First-principles data

The (001) surface of Au4Sn2Bi3 (space group C2/m) (8.1 Å film) was studied in MS-B86bl (remark: doubtful), where its mean density of states in a window of roughly ±0.2 eV centred on E_F equals 0.416 states/eV per atom. Within DFT (r2SCAN), a thin (11-20)-oriented layer of HfTiNi2 (about 8 Å thick (on the ordered crystal's own axes), with Co for the outermost Ni) is found to have a mean density of states in a window of roughly ±0.2 eV centred on E_F of 0.802 states/eV per atom. Within r²SCAN+SOC, a (100) slab of tetragonal MgHfBi (space group P4/nmm, #129) (10.8 Å film) is found to have a mean density of states in a window of roughly ±0.2 eV centred on E_F of 0.436 states/eV per atom. Within DFT (PBEsol), a (110) slab of tetragonal CrTaC2 (space group P4/mmm, #123) (6.5 Å film) is found to have a mean density of states in a window of roughly ±0.2 eV centred on E_F of 0.728 states/eV per atom, a spin polarization near E_F of 46.36 % and a maximum spin magnetic moment on a single atom of 1.767 μ_B. rhombohedral BaPtAl2 (space group R3m, #160) was studied in rMS-RPBEl, where its mean density of states in a window of roughly ±0.2 eV centred on E_F equals 0.733 states/eV per atom and its ⟨v_F⟩ equals 3.431 10⁵ m/s. tetragonal Nb6NiCu (space group I4/mmm, #139) was studied in DFT (r2SCAN), where its mean density of states in a window of roughly ±0.2 eV centred on E_F equals 1.001 states/eV per atom. Within hybrid DFT (HSE06), a (100) slab of monoclinic FeNi4Al (space group C2/m, #12) (3.8 Å film) is found to have a mean density of states in a window of roughly ±0.2 eV centred on E_F of 0.248 states/eV per atom, a spin polarization near E_F of -21.70 % and a maximum spin magnetic moment on a single atom of 3.319 μ_B. Within DFT (PBEsol), a thin (100)-oriented layer of Sc2Te (about 8 Å thick, with In for the outermost Sc) is found to have a mean density of states in a window of roughly ±0.2 eV centred on E_F of 0.962 states/eV per atom. Within DFT (PBEsol), a (100) slab of tetragonal Y3PSb2 (space group I4/mmm, #139) (10.5 Å film) (remark: doubtful) is found to have a mean density of states in a window of roughly ±0.2 eV centred on E_F of 0.311 states/eV per atom. Within BEEF-vdW, a (11-20) slab of rhombohedral AuSn2Sb (space group R3m, #160) (4.1 Å film) is found to have a mean density of states in a window of roughly ±0.2 eV centred on E_F of 0.467 states/eV per atom. tetragonal NiCu (space group I41/amd, #141) was studied in AM05, where its mean density of states in a window of roughly ±0.2 eV centred on E_F equals 1.472 states/eV per atom and its ⟨v_F⟩ equals 1.551 10⁵ m/s. A (010) slab of orthorhombic Mg4La2PtAg (space group Amm2, #38) (4.4 Å film) was studied in HISS, where its mean density of states in a window of roughly ±0.2 eV centred on E_F equals 0.611 states/eV per atom. The (100) surface of Au3Al2 (space group Pnma) (6.0 Å film) was studied in DFT (PBEsol), where its mean density of states in a window of roughly ±0.2 eV centred on E_F equals 0.393 states/eV per atom. A (101) slab of tetragonal EuRu2As2 (space group I4/mmm, #139) (7.7 Å film) was studied in DFT (PBEsol), where its mean density of states in a window of roughly ±0.2 eV centred on E_F equals 1.415 states/eV per atom, its spin polarization near E_F equals 40.45 % and its maximum spin magnetic moment on a single atom equals 6.755 μ_B. Within hybrid DFT (HSE06), a thin (001)-oriented layer of HfAg (about 13 Å thick, with Ti for the outermost Hf) is found to have a mean density of states in a window of roughly ±0.2 eV centred on E_F of 0.279 states/eV per atom, a spin polarization near E_F of -49.64 % and a maximum spin magnetic moment on a single atom of 1.381 μ_B. A (110) slab of tetragonal Sc2FeAg (space group P4/mmm, #123) (4.4 Å film) was studied in DFT (r2SCAN) (remark: doubtful), where its mean density of states in a window of roughly ±0.2 eV centred on E_F equals 1.397 states/eV per atom. Within r²SCAN+SOC, orthorhombic Nb5Sn (space group Cmmm, #65) is found to have a mean density of states in a window of roughly ±0.2 eV centred on E_F of 0.799 states/eV per atom. Within hybrid DFT (HSE06), tetragonal Zr2TiGe2 (space group P4/mbm, #127) is found to have a mean density of states in a window of roughly ±0.2 eV centred on E_F of 0.621 states/eV per atom. Within hybrid DFT (HSE06), a (110) slab of cubic TiVRuSn (space group F-43m, #216) (4.4 Å film) is found to have a mean density of states in a window of roughly ±0.2 eV centred on E_F of 0.227 states/eV per atom, a spin polarization near E_F of 60.54 % and a maximum spin magnetic moment on a single atom of 2.532 μ_B. A (110) slab of tetragonal Pt5Au (space group P4/mmm, #123) (7.9 Å film) was studied in DFT (PBEsol), where its mean density of states in a window of roughly ±0.2 eV centred on E_F equals 1.476 states/eV per atom. Within DFT (PBEsol), CuInSn2 (space group P4/mmm) is found to have a mean density of states in a window of roughly ±0.2 eV centred on E_F of 0.434 states/eV per atom. Within hybrid DFT (HSE06), a (311) slab of L12 FePd3 (space group Pm-3m, #221) (4.6 Å film) (remark: doubtful: the cells may be in different spin or electronic states, so their differences needn't come from the stated change) is found to have a mean density of states in a window of roughly ±0.2 eV centred on E_F of 0.257 states/eV per atom, a spin polarization near E_F of -16.41 % and a maximum spin magnetic moment on a single atom of 3.852 μ_B. The (001) surface of NiCu8 (space group I4/mmm) (7.1 Å film) was studied in hybrid DFT (HSE06) (remark: doubtful), where its mean density of states in a window of roughly ±0.2 eV centred on E_F equals 0.219 states/eV per atom. A (110) slab of tetragonal WMoAl2 (space group P4mm, #99) (11.4 Å film) was studied in HSE03+SOC, where its mean density of states in a window of roughly ±0.2 eV centred on E_F equals 0.376 states/eV per atom.